{"formula": "(112̄0)-oriented Au₃Ag₂In surface", "sg": "P6̄m2", "case": "thickness t = 4.4 Å", "xc": "HSE12s", "calculated band gap [eV]": 0.00}
{"formula": "HfNbMnCo", "sg": "F4̄3m", "xc": "GGA-PBEsol", "lowest optical phonon at the zone centre (negative if imaginary) [cm⁻¹]": 187.5}
{"formula": "Ta₂V₂Cr₇WMo₄", "sg": "I4̄2m", "xc": "GGA-PBEsol", "density of states within about 0.4 eV of the Fermi level [states/eV per atom]": 0.621, "energy of mixing from TaVW4Mo2 and TaVCr4Mo2 in the P-4m2 structure [meV/atom]": 11.94}
{"formula": "AgAu₃Al₄O₈", "sg": "Imm2", "xc": "HSE", "remark": "doubtful: it includes the strain energy of another functional's geometry", "energy of mixing from AgAlO2 and AuAlO2 in the P63/mmc structure [meV/atom]": -9.057}
{"formula": "Pd₆CuGa", "sg": "P4/mmm", "case": "Nᵢ⁰, relative to the pure elements, supercell of 32 atoms", "xc": "SOGGA", "remark": "doubtful: it includes the strain energy of another functional's geometry", "formation energy [eV]": 1.47}
{"formula": "tetragonal Cs2WClBr5", "sg": "I4mm", "case": "neutral antisite W on the Br sublattice (site 1 of 2), vs. pure elements, 36 atoms/cell", "xc": "r²SCAN+SOC", "remark": "doubtful: it includes the strain energy of another functional's geometry", "formation energy [eV]": 6.81}
{"formula": "Mo3VSe8", "sg": "Pmm2", "case": "neutral Mo vacancy (site 3 of 3), 24-atom cell, from the pure elements", "xc": "rVV10", "formation energy [eV]": 4.56}
{"formula": "(0 1 0)-oriented In₃GaP₃Sb surface", "sg": "Amm2", "case": "thickness t = 8.4 Å", "xc": "HSE", "mean distance to the nearest neighbour [Å]": 2.504, "distance between the film's outermost nuclei [Å]": 8.547, "shortest distance between two atoms [Å]": 2.421}